{"formula": "magnesium thorium oxide (Mg7Th2O11)", "sg": "P4/nmm, #129", "xc": "r²SCAN+U", "bulk modulus K [GPa]": 170}
{"formula": "CsNO2 (caesium nitrite)", "sg": "P3121, #152", "xc": "r2SCAN", "bulk modulus K [GPa]": 18}
{"formula": "La-Tl compound La3Tl2", "sg": "P4/mbm, #127", "xc": "r2SCAN", "bulk modulus K [GPa]": 47}
{"formula": "ZrGeSi", "sg": "I41/amd", "xc": "r2SCAN", "bulk modulus K [GPa]": 124}
{"formula": "Ti6Ni17Ge4Si3", "sg": "I4mm", "xc": "PBEsol", "bulk modulus K [GPa]": 207}
{"formula": "Hf-Ta-Ir compound HfTaIr6", "sg": "Fm-3m, #225", "xc": "r2SCAN", "bulk modulus K [GPa]": 326}
{"formula": "copper iridium oxide (CuIrO4)", "sg": "Cmmm, #65", "xc": "r2SCAN", "bulk modulus K [GPa]": 208}
{"formula": "Ga2CuLi4AsS8", "sg": "P-42m, #111", "xc": "r²SCAN+rVV10", "bulk modulus K [GPa]": 52}
{"formula": "HfTi2TaVC5", "sg": "Cm", "xc": "r2SCAN", "bulk modulus K [GPa]": 269}
{"formula": "Sr-Ir-Ga compound Sr2IrGa", "sg": "Amm2, #38", "xc": "r2SCAN", "bulk modulus K [GPa]": 41}
{"formula": "GeSb7Te4", "sg": "P-3m1, #164", "xc": "r²SCAN+rVV10", "bulk modulus K [GPa]": 54}
{"formula": "iron vanadium nitride (FeV3N4)", "sg": "Cm, #8", "xc": "r2SCAN", "bulk modulus K [GPa]": 288}